Simulation summary

- TiSi2O6 in the amorphous state, reaction Ti-O + H2O → Ti-OH + H-O of one molecule with one Ti-O bond, at a representative 1.81 Å Ti–O bond, with the attacked Ti coordinated by 4 O, and the leaving O by 1 Si and 1 Ti at 155° to that bond: r2SCAN+rVV10 (remark: a learned potential made the glass; the attacked bond doesn't fully break) calculated gap of the cell at Γ (at the transition state) 3.79 eV, calculated gap of the cell at Γ (in the product) 3.66 eV
- bond cleavage in gaseous ScCl2I⁻ yielding ScClI⁻ and a neutral Cl atom: ωB97M-V//ωB97X-D3(BJ) (remark: not checked against measurements) dissociation energy at 0 K 5.47 eV
- a-SiO2 with a surface Si-CH3 concentration of 4.1 × 10¹⁴ cm⁻², etch step (*O)3Si(CH3) + HF(g) → (*O)2SiF(CH3) + *OH (HF breaking the Si-O back bond), Si site with initial Si-O bond lengths of 1.62, 1.64 and 1.67 Å and Si-C of 1.85 Å, cleavage of the 1.62 Å bond, 1.45 nm² surface cell: HSE06-D3(BJ)//r2SCAN+rVV10 with a CCSD(T) cluster correction (remark: not checked against measurements; may include the release of crowding strain; one patch of a glass that a learned potential made; one site of one small amorphous model) reaction energy (from the separated reactants to the product) -0.07 eV
- β-Si3N4 [P63/m], Ge on Si's site next to interstitial H, in its lowest form at each charge: DFT-HSE06 (remark: not checked against measurements) transition level above the valence band top at a hydrostatic volume change of -1.5% (+1/-1) 3.013 eV, transition level above the valence band top at a hydrostatic volume change of +1.5% (+1/-1) 3.017 eV, transition level above the valence band top at -2% biaxial strain in the (001) plane (+1/-1) 3.066 eV, transition level above the valence band top at +2% biaxial strain in the (001) plane (+1/-1) 2.927 eV, transition level above the valence band top at -1% strain under uniaxial stress along [100] in the most favourable orientation (+1/-1) 2.993 eV, transition level above the valence band top at +1% strain under uniaxial stress along [100] in the most favourable orientation (+1/-1) 2.971 eV